DFT results

formula & symmetry & theory & result \\
\hline
FrK$_2$Ag$_3$Sb$_2$ & R$\bar{3}$m, No. 166 & r²SCAN+rVV10 & V$_{zz}$(Ag) -17.3 ×10²¹ V/m²; electric field gradient asymmetry η at the silver nucleus 0.07; V$_{zz}$(Sb) 6.28 ×10²¹ V/m²; electric field gradient asymmetry η at the antimony nucleus 0.00; abs(C$_Q$) for Sb 82.5 MHz; highest Sb NQR frequency 24.8 MHz \\
Rb2U3O8(IO3)4 & P-1 & r2SCAN meta-GGA & splitting of the top two valence bands 0.34 eV \\
Tl$_2$BiFeO$_6$ & C2/c, No. 15 & r²SCAN+U & electron mass parallel to the b-axis 1.5 m0; effective electron mass along c* 2.0 m0; effective mass of electrons along the crystallographic a axis 5.8 m0 \\
TaMn & Pm$\bar{3}$m, No. 221 & r2SCAN meta-GGA & N(E$_F$) 0.22 per eV per atom \\